SevenNet-l3i5 (machine-learned potential) predicts that CaPd2ZrSn2 in R3m has a shear modulus (Hill average) of 22.84 GPa, a Young's modulus (Hill average) of 62.42 GPa, an elastic constant C11 of 115.8 GPa, an elastic constant C12 of 69.99 GPa, an elastic constant C13 of 58.66 GPa and an elastic constant C33 of 99.70 GPa.
PET-MAD-S 1.6 (machine-learned potential) predicts that SnPbSi in Pm has a shear modulus (Hill average) of 21.83 GPa and a Young's modulus (Hill average) of 56.58 GPa.
PET-OMat-S (machine-learned potential) gives In3Al2As3P2 in R3m a shear modulus (Hill average) of 31.26 GPa, a Young's modulus (Hill average) of 79.59 GPa, a Poisson's ratio (Hill average) of 0.273, a Vickers hardness (empirical estimate) of 4.720 GPa, a longitudinal speed of sound in a polycrystal of 4.770 km/s and a transverse speed of sound in a polycrystal of 2.665 km/s.
SevenNet-l3i5 (machine-learned potential) gives α-tantalum a shear modulus (Hill average) of 21.32 GPa, a Young's modulus (Hill average) of 61.72 GPa, an elastic constant C11 of 235.1 GPa, an elastic constant C12 of 177.7 GPa, an elastic constant C44 of 17.44 GPa and a Poisson's ratio (Hill average) of 0.448. As measured, Ta (Im-3m) has a shear modulus of 69 GPa (0 K), a Young's modulus of 186 GPa (bulk), a C11 of 267 GPa (bcc, single crystal, 298 K), a C12 of 154.46 GPa (cubic, single crystal, 298 K), a C44 of 82 GPa (bcc, 300 K, adiabatic) and a Poisson's ratio of 0.342 (bcc, 298 K).
Stillinger-Weber (force field) gives Cd2ZnS3 in P3m1 (on the lattice of Cd2ZnSe3) a shear modulus (Hill average) of 35.77 GPa, a Young's modulus (Hill average) of 86.24 GPa, an elastic constant C11 of 103.1 GPa, an elastic constant C12 of 26.21 GPa, an elastic constant C13 of 20.36 GPa and an elastic constant C33 of 99.63 GPa.
PET-OMat-S (machine-learned potential) predicts that K2TaBiO6 in P4/mmm has a shear modulus (Hill average) of 90.67 GPa and a Young's modulus (Hill average) of 215.7 GPa.
PET-MAD-S 1.6 (machine-learned potential) gives zinc-blende SiGe in F-43m a shear modulus (Hill average) of 47.43 GPa, a Young's modulus (Hill average) of 118.3 GPa and an energy relative to the P63mc structure of -13.53 meV/atom.
PET-OMat-S (machine-learned potential) gives Mn3Fe8Co in R32 a shear modulus (Hill average) of 124.8 GPa, a Young's modulus (Hill average) of 302.5 GPa, an elastic constant C11 of 356.2 GPa, an elastic constant C12 of 101.4 GPa, an elastic constant C13 of 72.71 GPa and an elastic constant C33 of 371.4 GPa.
PET-OMat-S (machine-learned potential) predicts that half-Heusler TaFeSb has a shear modulus (Hill average) of 80.55 GPa, a Young's modulus (Hill average) of 209.4 GPa, an elastic constant C11 of 323.2 GPa, an elastic constant C12 of 100.2 GPa, an elastic constant C44 of 64.65 GPa and a Poisson's ratio (Hill average) of 0.300.
PET-OMat-S (machine-learned potential) gives InGaPSb in R3m a shear modulus (Hill average) of 29.23 GPa, a Young's modulus (Hill average) of 73.42 GPa, an elastic constant C11 of 95.97 GPa, an elastic constant C12 of 32.30 GPa, an elastic constant C13 of 22.42 GPa and an elastic constant C33 of 105.1 GPa.
rigid-ion Morse (force field) gives GeZrO4 in Cmmm a shear modulus (Hill average) of 135.2 GPa, a Young's modulus (Hill average) of 348.5 GPa and an energy relative to the P-4m2 structure of -398.4 meV/atom.
PET-MAD-S 1.6 (machine-learned potential) gives Mg2SnGeN4 in Pc a shear modulus (Hill average) of 77.66 GPa and a Young's modulus (Hill average) of 196.2 GPa.
DFT-PBEsol predicts that SnGe in F-43m has a shear modulus (Hill average) of 30.85 GPa, a Young's modulus (Hill average) of 77.40 GPa, an elastic constant C11 of 82.01 GPa, an elastic constant C12 of 37.79 GPa, an elastic constant C44 of 38.56 GPa and a Poisson's ratio (Hill average) of 0.254.
SevenNet-l3i5 (machine-learned potential) predicts that MgS2 in R-3m has a shear modulus (Hill average) of 10.98 GPa, a Young's modulus (Hill average) of 30.87 GPa, a Poisson's ratio (Hill average) of 0.405, a longitudinal speed of sound in a polycrystal of 5.436 km/s, a transverse speed of sound in a polycrystal of 2.170 km/s and an elastic Debye temperature of 265.3 K.
rigid-ion Morse (force field) predicts that MgZn4O5 in I-4m2 has a shear modulus (Hill average) of 36.24 GPa, a Young's modulus (Hill average) of 100.4 GPa, an elastic constant C11 of 216.3 GPa, an elastic constant C12 of 83.13 GPa, an elastic constant C13 of 135.4 GPa and an elastic constant C33 of 163.8 GPa.
DFT-PBEsol predicts that InCl in Cmcm has a shear modulus (Hill average) of 8.52 GPa and a Young's modulus (Hill average) of 22.59 GPa.
PBE+D3(BJ) predicts that CdI2-type hafnium diselenide has a shear modulus (Hill average) of 27.11 GPa, a Young's modulus (Hill average) of 65.31 GPa, an elastic constant C11 of 120.7 GPa, an elastic constant C12 of 23.61 GPa and an elastic constant C13 of 8.94 GPa.
MACE-MPA-0+D3(BJ) (machine-learned potential) predicts that GaAlS3 in C2/m has a shear modulus (Hill average) of 39.76 GPa and a Young's modulus (Hill average) of 103.1 GPa.
MACE-MPA-0 (machine-learned potential) predicts that Ba3GeSe4 in Pm-3m has a shear modulus (Hill average) of 22.45 GPa, a Young's modulus (Hill average) of 57.42 GPa, an elastic constant C11 of 96.21 GPa, an elastic constant C12 of 16.75 GPa and an elastic constant C44 of 15.03 GPa.
MACE-MPA-0 (machine-learned potential) predicts that Cd2SnGeO6 in R3 has a shear modulus (Hill average) of 43.36 GPa, a Young's modulus (Hill average) of 117.4 GPa, an elastic constant C11 of 252.6 GPa, an elastic constant C12 of 123.1 GPa, an elastic constant C13 of 75.44 GPa and an elastic constant C33 of 179.2 GPa.
DFT-PBE predicts that magnesium sulfide in F-43m has a shear modulus (Hill average) of 19.75 GPa, a Young's modulus (Hill average) of 53.01 GPa, an elastic constant C11 of 70.17 GPa, an elastic constant C12 of 48.65 GPa and an elastic constant C44 of 29.64 GPa.
MACE-MPA-0 (machine-learned potential) predicts that silicon carbide in Imm2 has a shear modulus (Hill average) of 86.04 GPa, a Young's modulus (Hill average) of 221.4 GPa, a Poisson's ratio (Hill average) of 0.287, a longitudinal speed of sound in a polycrystal of 9.931 km/s, a transverse speed of sound in a polycrystal of 5.431 km/s and an elastic Debye temperature of 800.8 K. As measured, SiC (3C, F-43m) has a Debye temperature of 1200 K (quoted as acoustic-phonon Debye temperature, approximate). As measured, SiC (phase not stated) has a longitudinal speed of sound of 11.82 km/s (ceramic, 293 K, sintered) and a transverse speed of sound of 7.3 km/s. As measured, SiC (α, P63mc) has a shear modulus of 177 GPa (ceramic, sintered), a Young's modulus of 430 GPa (ceramic, extrapolated to zero porosity) and a Poisson's ratio of 0.19 (ceramic).
PET-MAD-S 1.6 (machine-learned potential) predicts that Sr6GeN2S in P4/mmm has a shear modulus (Hill average) of 27.76 GPa, a Young's modulus (Hill average) of 70.10 GPa, an elastic constant C11 of 97.15 GPa, an elastic constant C12 of 28.71 GPa, an elastic constant C13 of 23.42 GPa and an elastic constant C33 of 98.11 GPa.
DFT-PBEsol predicts that InAlP2 in P-4m2 has a shear modulus (Hill average) of 37.98 GPa, a Young's modulus (Hill average) of 97.77 GPa, an elastic constant C11 of 136.3 GPa, an elastic constant C12 of 35.41 GPa and an elastic constant C13 of 59.49 GPa.
DFT-PBE gives InGaAlAs3 in P3m1 (remark: doubtful) a shear modulus (Hill average) of 31.94 GPa, a Young's modulus (Hill average) of 80.27 GPa, an elastic constant C11 of 100.4 GPa, an elastic constant C12 of 36.30 GPa, an elastic constant C13 of 26.64 GPa and an elastic constant C33 of 114.9 GPa.
MACE-MPA-0 (machine-learned potential) predicts that Mg2CdZn5O8 in Cm has a shear modulus (Hill average) of 34.79 GPa, a Young's modulus (Hill average) of 94.87 GPa, a Poisson's ratio (Hill average) of 0.364, a longitudinal speed of sound in a polycrystal of 5.712 km/s, a transverse speed of sound in a polycrystal of 2.644 km/s and an elastic Debye temperature of 378.6 K.
PET-OMat-S (machine-learned potential) gives ScGa2Al3N6 in P3m1 a shear modulus (Hill average) of 92.31 GPa, a Young's modulus (Hill average) of 234.7 GPa, an elastic constant C11 of 314.7 GPa, an elastic constant C12 of 111.8 GPa, an elastic constant C13 of 90.73 GPa and an elastic constant C33 of 324.9 GPa.
DFT-PBEsol gives LuYAl2O6 in P-3m1 (remark: doubtful) a shear modulus (Hill average) of 92.61 GPa, a Young's modulus (Hill average) of 239.2 GPa, an elastic constant C11 of 281.9 GPa, an elastic constant C12 of 128.6 GPa, an elastic constant C13 of 153.4 GPa and an elastic constant C33 of 290.5 GPa.
GFN1-xTB (tight binding) predicts that ScGa3N4 in Pm-3m has a shear modulus (Hill average) of 92.11 GPa, a Young's modulus (Hill average) of 206.3 GPa, an elastic constant C11 of 245.4 GPa, an elastic constant C12 of 12.93 GPa, an elastic constant C44 of 78.81 GPa and a Poisson's ratio (Hill average) of 0.120.
DFT-r2SCAN gives rock-salt lithium bromide a shear modulus (Hill average) of 18.79 GPa, a Young's modulus (Hill average) of 46.12 GPa, an elastic constant C11 of 49.90 GPa, an elastic constant C12 of 17.38 GPa and an elastic constant C44 of 20.69 GPa. Measurements on it find a shear modulus of 15.06 GPa (rock salt, 295 K, Hill average of single-crystal elastic constants, ultrasonic pulse), a Young's modulus of 37.67 GPa (NaCl structure, polycrystal, 298 K, Voigt-Reuss-Hill average of single-crystal constants, from single-crystal elastic constants), a C11 of 39.4 GPa (rocksalt), a C12 of 18.8 GPa (rock salt, single crystal) and a C44 of 18.85 GPa (300 K).
PET-MAD-S 1.6 (machine-learned potential) predicts that cubic strontium hafnate in Pm-3m has a shear modulus (Hill average) of 106.2 GPa, a Young's modulus (Hill average) of 262.8 GPa, an elastic constant C11 of 362.7 GPa, an elastic constant C12 of 69.18 GPa, an elastic constant C44 of 85.31 GPa and a Poisson's ratio (Hill average) of 0.238. Measurements on SrHfO3 (orthorhombic perovskite, Pnma) find a shear modulus of 87.9 GPa (ceramic, 298 K, 91% dense, ultrasonic pulse-echo). Measurements on SrHfO3 (perovskite, Pnma) find a Young's modulus of 194 GPa.
SevenNet-0 (machine-learned potential) gives Ni4GeSi3 in P21/m a shear modulus (Hill average) of 35.79 GPa, a Young's modulus (Hill average) of 99.73 GPa, a Poisson's ratio (Hill average) of 0.393, a longitudinal speed of sound in a polycrystal of 5.601 km/s, a transverse speed of sound in a polycrystal of 2.350 km/s and an elastic Debye temperature of 340.6 K.